Simulation summary

Compound  Symmetry  Functional  Remark  Formation energy [eV atom⁻¹]
MgMoSe4  P2/c  LDA  -  -0.5
Au3AsSe4  I-42m  MACE-MPA-0 (machine-learned potential)  -  0.0
Al2Sn2Si2O11  P-1  optB88-vdW  doubtful: it includes the strain energy of another functional's geometry  -2.5
ordered Mg0.25Cd0.5Zn0.25S  Pm  HSE06  -  -1.0
ordered BeSiP1.5Sb0.5  C2  optPBE-vdW  -  -0.3
Hg2SnPbP4  I-4  LDA  -  0.1
Sc3S  Cmcm  r2SCAN  -  -1.0
MgLaGa2  P4/mmm  PBEsol  -  -0.4
Ta3Ru2In3  P-62m  SCAN+rVV10  -  -0.1
antifluorite Mg2C  -  PBEsol  -  0.2
NbMoS3Se  P3m1  rev-vdW-DF2  -  -1.0
Sr2PtCu  R3m  HSE06  -  -0.5
ordered Mg0.75Zn0.25O  Cmmm  LDA  doubtful: it includes the strain energy of another functional's geometry  -2.7
Cs2VMnF6  Fm-3m  r2SCAN  -  -3.0
TiNbWAl9  Fmm2  PET-OMAD-S (machine-learned potential)  -  -0.3
TaRu5Al4  P4/mmm  BEEF-vdW  -  -0.7
Mg5Cu  P-62m  HSE06  doubtful: it includes the strain energy of another functional's geometry  0.0
Sc4LiCu  Cmmm  HSE06  -  0.0
SrMg2P2O8  R-3  r2SCAN  -  -2.9
BaHfP2  R-3m  OFR2  -  -1.3
Cd2Zn5Te7  R3m  LDA  doubtful: it includes the strain energy of another functional's geometry  -0.4
Sn3TaC  Pm-3m  LDA+SOC  -  1.2
RbMg4P2As  P4/mmm  MS1  -  -0.7
ordered LiIn0.5Ga0.5Te2  I-4  LDA  -  -0.6